Within DFT (r2SCAN), Zr₂Mo₂SiGe (P2₁/m) is found to have a mean separation ⟨d⟩ between silicon and its 9 closest neighbors of 2.701 angstrom and a mean separation ⟨d⟩ between germanium and its 9 closest neighbors of 2.734 angstrom.
NbCoNiAl (F-43m) was studied in DFT (r2SCAN), where its mean density of states in a window of roughly ±0.2 eV centred on E_F equals 0.683 states/eV per atom, its mean carrier speed at the Fermi energy equals 2.972 10⁵ m/s, its spin polarisation in the vicinity of the Fermi level equals -51.24 % and its largest local magnetic moment (spin contribution) equals 1.449 Bohr magnetons.
the Au₅Sn₂Sb₂ (010) surface (C2/m) (slab thickness = 6.7 Å) was studied in hybrid DFT (HSE06), where its computed E_g equals 0.0 eV.
Zn3Al (P4/mmm) was studied in r2SCAN+D3(BJ) (remark: doubtful), where its mean carrier speed at the Fermi energy equals 12.05 10⁵ m/s.